Calculated properties

the reaction WBr5* + AlH3* → AlH3Br* + WBr4* on W(110); RPBE//rev-vdW-DF2 (remark: this method puts whole depositions too far uphill); ΔE_rxn (species adsorbed separately) -1.04 eV